Calculated properties

According to HSE06, K4H2ClBr [P2/m] (-3% biaxial strain in the (001) plane) has a first-shell K bond distance (max.) of 3.192 Å and a strain perpendicular to the (001) plane of 2.052 %.